compound, symmetry, method, result
tetragonal HfThBa2O6, No. 87, r²SCAN, effective hole mass parallel to the ab plane 1.0 m_e; hole effective mass along the c axis 2.4 m_e
triclinic Co9Li3O16, No. 1, r²SCAN+U, mh* at 6° from [1−10] 3.3 m_e; mh* at 6° from [110] 3.5 m_e
orthorhombic bismuth chloride, No. 62, r²SCAN+rVV10, hole effective mass along the c axis 1.8 m_e; b-axis hole effective mass 1.8 m_e; effective hole mass parallel to a 3.4 m_e
hexagonal V4HfS8, No. 194, r²SCAN, effective hole mass parallel to the ab plane 1.9 m_e; hole effective mass along the c axis 4.3 m_e
orthorhombic Ba3AsN, No. 62, r²SCAN+rVV10, b-axis hole effective mass 0.60 m_e; effective hole mass parallel to a 0.96 m_e; hole effective mass along the c axis 0.99 m_e
trigonal Nb2Ti2La2Ba3O15, No. 164, r²SCAN, effective hole mass parallel to the ab plane 3.5 m_e; hole effective mass along the c axis 14 m_e
orthorhombic V2CaO5, No. 59, r²SCAN+U, effective hole mass parallel to a 2.3 m_e
triclinic CoMgO3, No. 2, r²SCAN+U, hole mass 15° off the bc-plane normal 1.9 m_e; effective mass of holes at 20° to the ac-plane normal 3.7 m_e; mh* (5° from c) 8.3 m_e